Simulation summary

According to r2SCAN+D3(BJ), C26H12Cl4GaSe14 (P2_1/m, No. 11) (constrained to the C26H12Cl4GaS14 lattice) has a density of states within about 0.4 eV of the Fermi level of 0.050 states/eV per atom.

At the HSE06+D3(BJ) level, SnHfSe2Te2 (P3m1, No. 156) (remark: doubtful: the average over energy may be far from the value at the Fermi level itself, and can even change the other way) shows a density of states within about 0.4 eV of the Fermi level of 0.115 states/eV per atom.

According to DFT (PBEsol), InNb15 (Pm-3m, No. 221) (+3% [001]/[110] shear strain) has a density of states within about 0.4 eV of the Fermi level of 1.087 states/eV per atom, an energy relative to the unstrained cell of 1.400 meV/atom and a shear stress of 0.869 GPa.

At the HSE06 hybrid DFT level, TaTi3C3 (Cmcm, No. 63) (biaxially strained by -1.6% in the (010) plane) shows a density of states within about 0.4 eV of the Fermi level of 0.262 states/eV per atom, an energy relative to the unstrained cell of 10.12 meV/atom and a mean in-plane stress, positive in tension of -9.205 GPa.